## Cr2TeO6 [P42/mnm]
HSE06 results
net magnetic moment μ: 0.0 Bohr magnetons per atom

## Ba6Ge5N2 [Pmmn, No. 59], V(N)^×, N-rich chemical potentials
r2SCAN results
formation enthalpy: 1.5 eV

## HfNb4Sb4 [I4/m], (120) surface
PBEsol results
WF: 4.6 eV

## RbGe3As3 [Pnma, No. 62]
r²SCAN+rVV10 results
volume per atom: 26 Å³ per atom

## IrZn3Cd8Te12 [P1, No. 1]
r²SCAN+rVV10 results
volume per atom: 32 Å³ per atom

## CaIrIn2 [Cmcm], (041) surface
r2SCAN results
surface formation energy: 1.0 J m-2

## MnHf24Si15 [Imm2, No. 44]
r2SCAN results
maximum magnetic moment on an individual atom: 3.22 μ_B
volume magnetization μ_0M: 0.05 T
Fermi-level spin polarization magnitude: 3 %
energy of the lowest non-ferromagnetic order relative to the ferromagnetic state: 7 meV per magnetic atom

## ZrTiIr [Pnma], (101) surface
r2SCAN results
surface formation energy: 2.1 J m-2

## Mo7NiBa24O48 [P1, No. 1]
HSE06 results
calculated E_g: 1.9 eV

## Ga2AgLiTe4 [I-4, No. 82], (110) slab
r²SCAN+rVV10 results
surface formation energy: 0.4 J m-2

## Ta2Zn3O8 [C2/c, No. 15]
an optimally tuned hybrid (PBE-based, with a spin-orbit correction) results
calculated difference between the minimum direct gap and the fundamental gap with the optimally tuned hybrid functional: 0.00 eV

## Ru19Er5P12 [P-62m, No. 189], (22-41) slab
r2SCAN results
adsorption energy of H2O calculated with the r²SCAN functional: -1.00 eV
adsorption energy of NH3 calculated with the r²SCAN functional: -1.15 eV
H2O adsorption energy minus NH3 adsorption energy with the r2SCAN meta-GGA functional: 0.151 eV